intermetallic CoNiIn2 [P4/mmm, No. 123] was studied in r²SCAN, where its magnetic moment equals 0.3 μB per atom.